Simulation summary

## indium digermanate (space group Fd-3m, No. 227), substitutional Pt on the In site, substituted fraction x = 1/8
DFT (r2SCAN) results
net spin moment of the cell: 1 μB
largest spin moment on one atom: 0.548 μB

## La2NiTiO6 (space group P21/c), (010) surface, 5.5 Å film
DFT (r2SCAN) results
electron affinity: 2.96 eV

## Sc5GeSe5 (space group C2/m, No. 12)
r2SCAN+SOC results
volume: 22.1 Å³ per atom

## indium monophosphide (001) (space group P42/mnm, No. 136), 6.2 Å thin film
r2SCAN+D3(BJ) results
calculated smallest direct gap: 0.746 eV
measured: bulk InP (F-43m): band gap = 1.35 eV (300 K)

## ordered Ti3Te0.5Se0.5 (space group Pm-3, No. 200)
DFT-PBEsol results
bulk modulus: 125 GPa

## Zr3Te2Se (space group Cmcm, No. 63)
HISS+SOC results
volume: 22.3 Å³ per atom

## Al6PtBa (space group P4/mmm, No. 123), neutral Al vacancy defect (9-fold site), cell size N_atoms = 32
DFT (r2SCAN) results
mean outward shift of the defect site's first shell of neighbours: -0.024 Å
largest shift of a host atom: 0.230 Å

## Ag2TeCl6 (space group R-3), sheet, 2 layers
rev-vdW-DF2 results
calculated smallest direct gap: 2.313 eV

## Al2GaSc3N6 (space group P3m1, No. 156), substitutional C on the N site (site 6 of 6), substituted fraction x = 1/18
MACE-MPA-0 (machine-learned potential) results
substitution energy: 3.03 eV

## Co2LaP2 (space group P4/nmm, No. 129)
r2SCAN+rVV10 results
remark: doubtful: it includes the strain energy of another functional's geometry
formation energy: -0.97 eV per atom

## GaIn3ScN5 (space group R3m, No. 160), neutral N vacancy defect (next to 3 In and 1 Sc), cell size N_atoms = 30
DFT (r2SCAN) results
mean outward shift of the defect site's first shell of neighbours: -0.101 Å
largest shift of a host atom: 0.119 Å

## PbSnSSe (space group R-3m), (10-10) surface, 6.0 Å film
hybrid DFT (HSE06) results
remark: doubtful: it includes the strain energy of another functional's geometry
surface energy: 0.26 J/m²

## Sn5Ge5Si2 (space group Pm), Sb substituting for Ge (next to 2 Ge and 2 Sn), 1 in 10
DFT-PBEsol results
remark: doubtful
substitution energy: 0.37 eV

## Cu2Sb-type MnAlGe (space group P4/nmm)
rVV10 results
density of states within about 0.4 eV of the Fermi level: 0.491 states/eV per atom
spin polarisation near the Fermi level: -19.89 %
largest spin moment on one atom: 2.011 μB
measured: ordered moment = 1.7 μB (Cu2Sb type, for Mn, M(I) site)

## rhombohedral molybdenum diboride, substitutional W on the Mo site, substituted fraction x = 1/8
BEEF-vdW results
density of states within about 0.4 eV of the Fermi level: 0.298 states/eV per atom

## vanadium(III) oxyfluoride (100) (space group P41212, No. 92), 9.2 Å thin film
hybrid DFT (HSE06) results
calculated band gap: 2.37 eV

## AlTiN (100) (space group I-4m2, No. 119), 6.2 Å thin film
DFT (LDA) results
work function: 3.60 eV

## CuRh8 (space group I4/mmm, No. 139)
PET-OMat-S (machine-learned potential) results
volume: 13.9 Å³ per atom

## NbTa2TiC4 (space group P4/mmm, No. 123)
hybrid DFT (HSE06) results
density of states within about 0.4 eV of the Fermi level: 0.261 states/eV per atom

## La5CS4 (110) (space group I4/m, No. 87), 12.9 Å thin film
optB88-vdW results
work function: 2.64 eV

## GeSbTe3 (space group R-3, No. 148)
HSE06+D3 results
calculated band gap: 0.59 eV

## rock-salt lead polonide (110), 11.6 Å thin film
DFT-PBEsol results
ionization energy: 4.44 eV

## MoSi2-type AlAu2 (100), 6.7 Å thin film
DFT (r2SCAN) results
density of states within about 0.2 eV of the Fermi level: 0.362 states/eV per atom

## Sn2InSe4 (space group I-42d, No. 122)
MS-B86bl results
remark: doubtful: it includes the strain energy of another functional's geometry
formation energy: -0.34 eV per atom

## Al2InBAs4 (11-20) (space group R3m, No. 160), 9.8 Å thin film
hybrid DFT (HSE06) results
calculated band gap: 1.06 eV

## GaNa5Ge2 (space group P21/m, No. 11), substitutional Cd on the Ga site, substituted fraction x = 1/4
hybrid DFT (HSE06) results
calculated widest gap near the Fermi level: 0.303 eV
calculated gap between filled and empty levels: 0.000 eV

## Ru2Mo (space group C2/m, No. 12)
DFT-PBEsol results
density of states within about 0.2 eV of the Fermi level: 0.830 states/eV per atom

## ZnRu2Ba3O9 (space group P-3m1, No. 164), neutral O vacancy defect (next to 2 Ru), cell size N_atoms = 30
WC results
remark: doubtful: the average over energy may be far from the value at the Fermi level itself, and can even change the other way
density of states within about 0.4 eV of the Fermi level: 0.676 states/eV per atom

## CuNiLaCa (110) (space group Amm2, No. 38), 8.5 Å thin film
DFT-PBEsol results
surface energy: 0.88 J/m²

## Hf2PbBaO6 (space group Amm2, No. 38), substitutional In on the Hf site, substituted fraction x = 1/6
r2SCAN+rVV10 results
remark: doubtful: it includes the strain energy of another functional's geometry
substitution energy: 8.06 eV

## ZnHgSeTe (100) (space group Pmn21, No. 31), 8.5 Å thin film
DFT-PBEsol results
ionization energy: 5.22 eV

## ordered Mg0.5Cd0.5S (space group P-4m2, No. 115), substitutional Au on the Mg site, substituted fraction x = 1/8
DFT-PBEsol results
net spin moment of the cell: 0.926 μB
largest spin moment on one atom: 0.253 μB